DFT results

PET-MAD-S 1.6 (machine-learned potential) run on HfP2S6 in Fdd2 finished: lowest optical phonon at the zone centre (negative if imaginary) = 35.32 cm⁻¹
DFT-LDA run on PtIrSi in F-43m (remark: doubtful: it includes the strain energy of another functional's geometry) finished: formation energy = -0.63 eV per atom